DFT results

LaSb2 (P4/nmm) by HSE06 → DOS within ~0.4 eV of E<sub>F</sub> 0.587 states/eV per atom
MnTe<sub>2</sub> (#64), +0.8% biaxial strain parallel to (001) by LDA → magnetization M 0.76 μB per atom
Zr<sub>4</sub>Pd<sub>4</sub>In<sub>2</sub>BiSb (#82) by HSE06 → calculated smallest valence-to-conduction band gap at the same k-point 0.660 eV
V<sub>3</sub>Mn<sub>2</sub>ReCo<sub>3</sub>Pt<sub>3</sub> (#2) by r2SCAN (remark: doubtful) → magnetization M 0.60 μB per atom
Sc<sub>3</sub>InO (#221), uniaxial strain ∥ [111]: +1% by r2SCAN → calculated energy gap 0.00 eV
CdAsI (#11), +1.5% biaxial strain parallel to (001) by HSE06+D3(BJ) → calculated energy gap 0.00 eV
PSeSN3Cl2 (P-1), on the lattice of VSeSN3Cl2 by r²SCAN+rVV10 → electron band mass 0.97 m_e
Si5C3 (P-4m2) by r2SCAN → a 3.290 Å, unit-cell parameter c 9.866 Å, ρ 2.744 g/cm3, average distance from each atom to its closest neighbor 2.015 Å, minimum distance from Si to its nearest neighbors 1.913 Å, maximum first-shell bond length around silicon 2.278 Å
BSiAsN4 (R3) by RPA@r²SCAN → heat of formation -0.45 eV per atom
ordered GeSe<sub>0.5</sub>Te<sub>0.5</sub> (#31), -1.2% biaxial strain parallel to (010) by r²SCAN+rVV10 → maximum first-shell bond length around germanium 2.745 Å, strain along the (010) plane normal 0.813 %
Sn<sub>3</sub>Pb<sub>3</sub>Se<sub>2</sub>Te<sub>4</sub> (#8) by HSE06 → calculated smallest valence-to-conduction band gap at the same k-point 0.516 eV
Li<sub>2</sub>BaSnSTeSe<sub>2</sub> (#8) by MACE-MPA-0 (machine-learned potential) → Hill shear modulus 14.04 GPa, Young's modulus E in the Hill approximation 35.98 GPa, ν<sub>H</sub> 0.281, longitudinal sound speed in the polycrystalline material 3.295 km/s, v<sub>t</sub> (polycrystal) 1.817 km/s, Θ<sub>D</sub> (elastic) 197.0 K